| Crystal | Symmetry | Functional | Magnetic moment [μB/atom] |
|---|---|---|---|
| FeCo<sub>6</sub>Ge<sub>3</sub> | P2<sub>1</sub>/m | r²SCAN | 1.2 |
| Cr<sub>3</sub>Al | Fm-3m | r²SCAN | 0.8 |
| Sr<sub>6</sub>Ni<sub>2</sub>Ag | Immm | r²SCAN | 0.1 |
| Cs<sub>3</sub>Ag<sub>2</sub>CoCl<sub>9</sub> | P-3m1 | r2SCAN+U+rVV10 | 0.0 |
| Ba2Sr4Ca | C2/m | r²SCAN | 0.0 |
| CsYMnSe<sub>3</sub> | Cmcm | r2SCAN+rVV10 | 0.0 |
| Nb<sub>2</sub>MnSi<sub>3</sub> | P6<sub>3</sub>/mmc | r²SCAN | 0.2 |
| manganese gallium oxide | C2/m | r2SCAN+U | 0.0 |
| LaMnGe<sub>3</sub> | Cmmm | r²SCAN | 0.0 |
| La<sub>4</sub>Cu<sub>3</sub>Al | Pmm2 | r²SCAN | 0.0 |
| TaFe<sub>2</sub>Ni | P4/mmm | r²SCAN | 0.7 |
| CsYbInTe<sub>3</sub> | Cmcm | r2SCAN+rVV10 | 0.0 |
| Sr3Fe2GaO9 | P-3m1 | r2SCAN+U | 0.5 |
| Ag<sub>3</sub>NiF<sub>7</sub> | C2/m | r2SCAN+U | 0.0 |
| TlAg<sub>2</sub>(CO<sub>3</sub>)<sub>2</sub> | P-1 | r²SCAN | 0.0 |
| Cs<sub>3</sub>PbMn<sub>2</sub>Cl<sub>9</sub> | P-3m1 | r2SCAN+U+rVV10 | 0.0 |
| Nb<sub>2</sub>FeSi<sub>3</sub> | P6<sub>3</sub>/mmc | r²SCAN | 0.0 |
| Ca<sub>2</sub>MnO<sub>3</sub> | Immm | r2SCAN+U | 0.0 |
| EuRh2P2 | I4/mmm | r²SCAN | 0.0 |
| Y6IrAs2 | P-62m | r2SCAN+rVV10 | 0.4 |
| C-type chromium(III) metaphosphate | Cc | r2SCAN+U | 0.2 |
| KNa<sub>2</sub>BaFeTi<sub>3</sub>Si<sub>4</sub>O<sub>18</sub> | P1 | r2SCAN+U | 0.0 |
| Y<sub>6</sub>Si<sub>2</sub>Bi | Immm | r²SCAN | 0.0 |
| Pd<sub>6</sub>PtAu<sub>2</sub> | C2/m | r²SCAN | 0.2 |
| PuCl4F | I4/m | r2SCAN+rVV10 | 0.0 |
| KNaIrBr<sub>6</sub> | P312 | r2SCAN+rVV10 | 0.1 |
| Rb<sub>6</sub>NpO<sub>6</sub> | R-3 | r²SCAN | 0.1 |
| cubic Mn<sub>3</sub>B<sub>7</sub>O<sub>13</sub>Cl boracite | - | r2SCAN+U | 0.0 |
| Fe4Ni5Rh2 | P-1 | r²SCAN | 1.6 |
| strontium manganese trioxide | C222<sub>1</sub> | r2SCAN+U | 0.0 |
| Am<sub>2</sub>SnS<sub>5</sub> | Pbam | r²SCAN | 1.5 |
| TlBe<sub>2</sub>NpCl<sub>8</sub> | R-3 | r2SCAN+rVV10 | 0.3 |